First-principles data

Within r2SCAN, a Ta atom occupying a Zr lattice site in ZrPd₄Al₃ in R3̄m, #166 (1 in 4) is found to have a density of states within about 0.4 eV of the Fermi energy of 0.481 states/eV per atom.